{"compound": "O vacancy near the interface of nitrided SiO2 on 4H-SiC(11-20)", "system": "layer: amorphous SiO2, distance from interface 1: 3.4 Å, bonded atoms: 2 Si", "method": "HSE", "remark": "one site in one model; shallow levels aren't counted", "stable charge across the gap of 4H-SiC [e]": 0.00}
{"compound": "zinc-blende InSb", "system": "point defect Mn_In", "method": "r²SCAN+rVV10", "Bader charge of the Mn atom (defect charge -1) [e]": 0.78}
{"compound": "amorphous In-Ga oxide (In:Ga = 2:1)", "system": "O atom (bonded to 3 In and 1 Ga; 2.99 Å from the defect) at interstitial H (charge -1; as a hydroxyl; nearest metals In at 2.4 Å, Ga at 2.4 Å, In at 2.6 Å, In at 2.6 Å and In at 3.1 Å)", "method": "r²SCAN", "remark": "such values missed their lab check; a learned potential made the glass; metals trap two of the electrons, and in HSE06 such forms are almost never as stable as charge +1; includes a lasting rearrangement of the glass", "quadrupole coupling C_Q of ¹⁷O [MHz]": -2.01, "field-gradient asymmetry η": 0.40}
{"compound": "c-In2O3", "system": "Hf_In-N_O associate, charge state 0, C1 symmetry", "method": "RPBE at r²SCAN's lattice", "bond length N-Hf (at the defect) [Å]": 2.069}
{"compound": "amorphous In-Zn-O with In:Zn = 1:2", "system": "O atom (bonded to 2 In and 2 Zn; 2.81 Å from the defect) at an O vacancy with one H 3.9 Å away (charge -1; as H on metal; the missing O was bonded to 1 In and 3 Zn; the metals nearest to the vacant site are In at 1.7 Å, Zn at 1.8 Å, In at 2.4 Å, In at 2.5 Å and Zn at 3.2 Å)", "method": "r²SCAN", "remark": "such values missed their lab check; a learned potential made the glass; it may ionize in a larger cell; metals trap two of the electrons, and in HSE06 such forms are almost never as stable as charge +1; includes a lasting rearrangement of the glass", "quadrupole coupling C_Q of ¹⁷O [MHz]": 3.41, "field-gradient asymmetry η": 0.60}
{"compound": "the reaction NH2* → NH* + H* on Al-terminated NiAl(100)", "method": "RPBE//rev-vdW-DF2", "activation barrier from the adsorbed reactant [eV]": 1.36}
{"compound": "Mo (bcc) sigma-5 (210)[001] symmetric tilt boundary containing Ga", "system": "area per solute atom of 0.89 nm²", "method": "r²SCAN", "remark": "this method missed its lab check", "segregation energy from a substitutional site in bulk Mo (negative if bound) (most stable site) [eV]": -0.69}
{"compound": "selenium-substituted monoclinic ZrO2, space group P21/c, with Se on 3.12% of anion sites", "system": "variable-cell relaxation to zero stress, Zr32O62Se2 supercell", "method": "r²SCAN+rVV10", "remark": "not checked against measurements", "Hill bulk modulus [GPa]": 167, "Hill shear modulus [GPa]": 90}